DFT results

* hexagonal Ca3La3(BO3)5 [P6_3mc], neutral B vacancy, lattice site 2a (0 0 0.49), μ_B at the B-rich limit: r2SCAN unrelaxed E_form 10.49 eV, change in net magnetic moment 1 μB